Simulation summary

Crystal & Symmetry & Case & Theory & Remark & Surface energy σ [J/m²] \\
\hline
orthorhombic RuCrO4 & Cmmm & (0 1 0) face, 9.6 Å film & r2SCAN & doubtful & 0.8 \\
ScAu5 & P-62m & (10-10) surface, 4.3 Å film & SG4 & doubtful: it includes the strain energy of another functional's geometry & 1.3 \\
CaIr$_{4}$Si$_{2}$(001) & P4$_{2}$/mnm & 7.6 Å thick & PET-OMat-S (machine-learned potential) & - & 1.9 \\
Hf$_{2}$MoPd(110) & P4/mmm & 7.0 Å thick & vdW-DF-cx & doubtful: it includes the strain energy of another functional's geometry & 2.5 \\
Ta$_{5}$W(110) & P4/mmm & 6.9 Å thick & r2SCAN & - & 2.7 \\
YPtSn(10$\bar{1}$0) & P$\bar{6}$2m & 12.9 Å thick & PBEsol & - & 1.4 \\
Au$_{2}$CuZn$_{4}$(0001) & R$\bar{3}$m & 20.4 Å thick & PBEsol & - & 0.9 \\
CaSc$_{2}$Pd$_{2}$(100) & P4/mbm & 11.7 Å thick & optPBE-vdW & doubtful: it includes the strain energy of another functional's geometry & 1.2 \\